- Au-In-Sn compound Au<sub>5</sub>InSn<sub>6</sub> (C2/m): PBEsol formation energy -0.16 eV per atom
- ordered W<sub>0.5</sub>Mo<sub>0.5</sub>Se<sub>0.25</sub>S<sub>0.25</sub>Te<sub>1.5</sub> (Pm): PBEsol (remark: doubtful: it includes the strain energy of another functional's geometry) formation energy -0.33 eV per atom
- Al8Sb7As (Fmm2): PBEsol formation energy -0.14 eV per atom
- ordered In<sub>0.5</sub>Ga<sub>0.5</sub>S<sub>0.25</sub>Se<sub>0.75</sub> (P3m1): PBE+D3(BJ) formation energy -0.51 eV per atom